Computed values

- amorphous InGaZnO₄ with a low mass density of 5.53 g cm⁻³, random O atom, in the absence of defects: r2SCAN with half a core hole (remark: such values missed their lab check; a learned potential made the glass) mean O K-edge onset energy of the 4 sites coordinated by 1 Ga and 3 Zn (at a cross section of 0.25 Mb, 1 eV broadening, aligned to the experimental ZnO peak) 532.21 eV, O K-edge XAS onset energy averaged over the 5 sites coordinated by 2 In, 1 Ga and 1 Zn (at a cross section of 0.25 Mb, broadened by 1 eV, aligned to the experimental ZnO peak) 532.00 eV, mean O K-edge onset energy of the 5 sites coordinated by 2 In and 2 Zn (at a cross section of 0.25 Mb, 1 eV broadening, aligned to the experimental ZnO peak) 531.55 eV, site-averaged O K-edge XANES onset energy (4 sites with 4 In nearest neighbors, 0.25 Mb cross-section criterion, 1 eV broadening, energy scale aligned with the measured ZnO peak) 531.59 eV, mean O K-edge onset energy of the 6 sites coordinated by 1 In and 2 Ga (at a cross section of 0.25 Mb, 1 eV broadening, aligned to the experimental ZnO peak) 532.51 eV